Within HSE06 on r2SCAN+rVV10 geometries, the 180° wall between polar domains on the (101̄0) plane of wurtzite BeO (zigzag polarity-inversion boundary (IDB*), -4% strain along both axes perpendicular to the polar axis) (remark: not checked against measurements) is found to have a domain wall energy of 245.5 mJ/m² and a DW migration barrier (whole wall, one step) of 671.2 mJ/m².
an (010)-oriented 180° domain boundary in polar orthorhombic HfO₂, space group Pca2_1 (with the tetragonal pattern reversed and the polar layers shifted by half a cell, strained across the polar axis by +1.5% along a and 0% along b) was studied in GGA-PBEsol (remark: not checked against measurements), where its domain wall energy equals 328.4 mJ/m², its areal energy barrier for the whole domain wall to move by one step, oxygen not leaving its cation tetrahedron equals 582.4 mJ/m² and its ΔP across the wall (O staying in its cation tetrahedron) equals 102.9 μC cm⁻².
Within r2SCAN+rVV10, the 180° domain wall on (10-10) in wurtzite Ga0.935Sc0.065N (the zigzag inversion boundary IDB*, one random arrangement of 216 sites) (remark: not checked against measurements) is found to have a domain wall energy of 309 mJ/m² and a mean E_b for domain wall motion by one step, wall kept flat of 529 mJ/m².
the 180° wall between polar domains on the (101̄0) plane of wurtzite Al₀.₆₆₇Mg₀.₁₆₇Si₀.₁₆₇N (inversion domain boundary of zigzag IDB* type, one randomly generated alloy arrangement with 216 sites) was studied in r2SCAN on r2SCAN+rVV10 geometries (remark: not checked against measurements), where its domain wall energy equals 213 mJ/m² and its mean E_b for domain wall motion by one step, wall kept flat equals 602 mJ/m².